Computed values

| Compound | Space group | System | Theory | Remark | Result |
|---|---|---|---|---|---|
| perovskite compound SrTiO3 | - | (111)-oriented film under -2% biaxial strain, space group P-1 | PBEsol | not checked against measurements | strain energy relative to the unstrained cell 48.8 meV per formula unit; mean in-plane stress σ_∥ (tension positive) -7.1 GPa |
| am-VN | - | without spin polarization | RPBE on rescaled r²SCAN cells | not checked against measurements; a learned potential made the glass | ρ 5.33 g/cc |
| Pca2₁ ZrO2 with 6.25% Ti on the cation sites | - | Zr30Ti2O64 SQS (one configuration), (001) film, in-plane strain +1% biaxial, single domain, long axis labelled 1, polarization axis labelled 3 with its sense taken from the fluorite parent | PBEsol | not checked against measurements | C11 258 GPa; C22 345 GPa; C33 340 GPa; C23 104 GPa; C13 69 GPa; C12 82 GPa |
| Br⁻ formation from gaseous IrClBr2 by electron-induced ion-pair dissociation, leaving IrClBr⁺ | - | - | CCSD(T)//ωB97X-D3(BJ) | not checked against measurements; a ground state's spin is unsure | reaction threshold energy from thermochemistry at 0 K 8.52 eV |
| aqueous conversion of [Zr(OH)4(H2O)2] and C2H6O2 into [Zr(C2H5O2)(OH)3(H2O)] with elimination of 2 H2O | - | ligand, in any protonation state: ethylene glycol | r²SCAN-D4/SMD//B3LYP-D4 with no outer waters | not checked against measurements, and ωB97M-V/SMD's mean absolute error on binding constants is 8.1 log units | decimal logarithm of the equilibrium constant K at 25 °C 1.3 |
| P2* cracking to 2 atomic P* on an Al3Sc(111) slab with an Al/Sc mixed termination | - | - | optB88-vdW//rev-vdW-DF2 | the same calculation in rev-vdW-DF2 missed its lab check | activation barrier relative to the adsorbed reactant 0.38 eV |
| F-covered monoclinic ZrO2(-111), 18.0 F atoms/nm² | - | ligand transfer F* + HI → I* + HF, which hands I to a top Zr atom (originally bonded to 5 F and 3 O), in-plane supercell area: 1.33 nm2 | transition-state theory on r²SCAN+rVV10 | this method missed its lab check on barriers; a lower path may exist; the starting site has a lower form; the surface is metastable, as it has a lower form | log10 r (r in s⁻¹ per free site) from the gas phase at 1 Torr, 150 °C -5.3; log10 r (r in s⁻¹ per free site) from the gas phase at 1 Torr, 250 °C -3.8; log10 r (r in s⁻¹ per free site) from the gas phase at 1 Torr, 350 °C -2.7; common logarithm of the elementary-step rate constant in s⁻¹ at 150 °C, referenced to the adsorbed state 0.5; common logarithm of the elementary-step rate constant in s⁻¹ at 250 °C, referenced to the adsorbed state 2.7; common logarithm of the elementary-step rate constant in s⁻¹ at 350 °C, referenced to the adsorbed state 4.3 |
| CH2CO adsorbed on the Ru(10-15) surface | - | - | optB88-vdW//rev-vdW-DF2 | the same calculation in rev-vdW-DF2 missed its lab check on binding energies | adsorption free energy in the harmonic approximation at 200 °C and 10 Pa -0.90 eV; adsorption free energy in the harmonic approximation at 300 °C and 10 Pa -0.62 eV; adsorption free energy in the harmonic approximation at 400 °C and 10 Pa -0.35 eV |
| the gas-phase abstraction Ti(N(CH3)2)3Cp + H → Ti(CH3NCH2)(N(CH3)2)2Cp + H2 | - | - | PW6B95-D3(BJ)//ωB97X-D3(BJ) | the same calculation in ωB97M-V missed its lab check on transition metals' reaction enthalpies | ΔH_r(T = 298 K) -102.7 kJ/mol |
| gas-phase dissociation MgEtCl → MgEt + Cl | - | - | r²SCAN-D4//ωB97X-D3(BJ) | not checked against measurements | BDE(0 K) 4.80 eV |
| pristine Co(0001) | - | ordered monolayer of the alcohol C8H18O (R-OH → RO* + ½ H2, R = octyl), molecular coverage 4.76 nm⁻², 1 per periodic cell | r²SCAN+rVV10 on rev-vdW-DF2 geometries | not checked against measurements | reaction energy per molecule relative to the uncoated surface and gas-phase molecules (negative = favorable) -1.42 eV; substrate workfunction (WF) before SAM deposition 5.11 eV |
| bixbyite diindium trioxide | - | Na on the In site, charge -1, spin 1/2, on the In site with 6 O at a mean 2.18 Å, about C1 symmetry, nucleus: Na with 6 O at 2.29 to 2.48 Å, part of the defect, 2.48 Å from the atom with the most spin | HSE06 | this charge is never the stable one; the isotropic part lacks core polarization | principal component of the sodium-23 hyperfine interaction closest to zero -0.03 MHz; principal ²³Na hyperfine coupling constant (intermediate in magnitude) -5.21 MHz; principal component of the sodium-23 hyperfine interaction with the greatest magnitude -5.27 MHz |
| annealed fcc Rh(100) surface with 7.8 randomly deposited H atoms per nm² | - | mean over 2 configurations, 116 Å² surface unit cell | LAK + Boltzmann transport | the same calculation in r2SCAN missed its lab check | 1 - p (0 for a specular surface) 0.495; resistivity size-effect coefficient per surface, Δρ × t, thick-film limit 3.27 μΩ cm nm |
| single SnTe sheet adopting the SnS crystal structure | - | biaxial strain of -4%, optimized from a polar starting geometry | r²SCAN | not checked against measurements | E_VBM − E_vac (top side) -3.604 eV; CBM energy referenced to the top-surface vacuum level -3.301 eV |
| decomposition of chemisorbed or physisorbed CH3CH2CHC to surface-bound CH3CHCHC and H on N/Ti-terminated TiN(100) | - | - | harmonic transition-state theory on rev-vdW-DF2 | this method missed its lab check on barriers | lg(k_fwd/s⁻¹) at 200 °C 1.0; lg(k_fwd/s⁻¹) at 300 °C 3.0; lg(k_fwd/s⁻¹) at 400 °C 4.4; common logarithm of the rate constant of the back reaction in s⁻¹ per site, at 300 °C and unit coverages 9.8 |
| Al2O3/Mo(100) interface with a thin melt-quenched Al2O3 layer on bcc Mo | - | layer areal density 50 atoms/nm², average of 2 samples, 159 Å² in-plane cell | r²SCAN | not checked against measurements; a learned potential made the layer; the bare face reconstructs in this cell | k∥-conserving fraction of electron reflection 0.56; R_inter (fraction of electrons reflected into another band) 0.43 |
| phosphorus-doped 4H-SiC (P6_3mc) containing 1.3×10²¹ cm⁻³ of substitutional P_Si (2.78% of that sublattice) | - | dopants: neutral and periodic, site: quasi-cubic, neighbors: 4 C, lattice: undoped r2SCAN, site symmetry: 3m, SOC: off | HSE06 on r²SCAN geometries | this method missed its lab check; another form is close in energy, and other methods may prefer it | electron Drude effective mass 0.443 m₀; unscreened Drude plasma energy 2.05 eV |
| Ta segregated at the fcc Ir Σ5 (210)[001] symmetric tilt GB | - | solute coverage 1.21 atoms/nm² | r²SCAN | this method missed its lab check | impurity segregation energy at its preferred segregation site, relative to its preferred site in bulk iridium (negative if bound) -0.18 eV |
| pristine W(110) | - | O atom (bonded to C, and to W of the surface) of intact adsorbed Mo(CO)6, adsorbed at an areal density of 0.88/nm² | r²SCAN ΔSCF on r²SCAN+rVV10 geometries | not checked against measurements; at best metastable, as a reacted form is lower | shift in oxygen 1s binding energy, referred to the vacuum level by adding the adsorbate-free surface's work function, from that of oxygen bonded to carbon in molybdenum hexacarbonyl vapor -4.27 eV; initial-state part of the O 1s shift (relative to O bonded to C in gaseous hexacarbonylmolybdenum, after adding the adsorbate-free surface's work function) -1.22 eV; final-state (screening) part of the O 1s shift (relative to O bonded to C in gaseous hexacarbonylmolybdenum, after adding the adsorbate-free surface's work function) -3.05 eV |
| tantalum disilicide (TaSi2) | P6222 | vacancy-mediated migration of Zn, occupying the Si lattice site, associated with a missing Si atom | RPBE on r²SCAN geometries | not checked against measurements | vacancy–solute binding energy, positive for attraction -0.07 eV |
| SiO2 (amorphous, Si:OH = 6:1, model formula Si36O75H6) | - | reaction Si-OH + H2O → Si-OH + H2O of one molecule with one Si-OH bond, for one reaction site picked to give a low-energy transition state, where O joining 1 H and 1 Si at 120° is displaced from Si bonded to 4 O, breaking a 1.61 Å bond | r²SCAN+rVV10 | this method missed its lab check on reaction energies; the glass is a bond-switching model; an exchange, so it measures only a rearrangement of the glass | reaction Gibbs energy including by-product desorption to the gas phase at 25 °C and 1 bar of each gas 0.00 eV; reaction Gibbs energy including by-product desorption to the gas phase at 400 °C and 1 bar of each gas 0.00 eV; reaction Gibbs energy including by-product desorption to the gas phase at 900 °C and 1 bar of each gas -0.01 eV |
| amorphous InGaO_x (In/Ga = 3/1) | - | O atom (bonded to 3 In and 1 Ga; to 2 In and 1 Ga without the defect; 3.02 Å from the defect) at an O vacancy holding one H (charge -1; as H on metal; the missing O was bonded to 3 In and 1 Ga; nearest metals In at 2.1 Å, Ga at 2.2 Å, In at 2.5 Å, In at 2.7 Å and In at 3.7 Å) | LAK on r²SCAN geometries | such values missed their lab check; a learned potential made the glass; it may ionize in a larger cell; metals trap two of the electrons, and in HSE06 such forms are almost never as stable as charge +1 | C_Q (e²qQ/h) of ¹⁷O -3.75 MHz |
| bare Si(100) in the p(2×2) buckled-dimer reconstruction | - | W atom (in Cl2OW; bonded to O and 2 Cl, and to Si of the surface) of reacted WOCl4 (split into Cl2OW (on Si) and 2 × Cl (on Si)), adsorbed at an areal density of 0.85/nm² | r²SCAN on r²SCAN+rVV10 geometries | other products may be lower; less sure, as electrons probably drifted into a level that the hole pulls down | final-state Bader charge of W, including the core-hole charge 0.92 e; adsorbate's uptake of Bader electrons in response to core ionisation (overstates the charge transfer) 0.92 |
| niobium disilicide (NbSi2) | P6222 | random distribution of Nb on the Si sublattice, concentration 5% on the silicon sublattice, 3.2 per 100 sites overall | PBEsol | - | mass density 5.85 g/cc; volume change relative to the perfect crystal with the same number of lattice sites (uncertainty at least 0.5 percentage points) 1.7 % |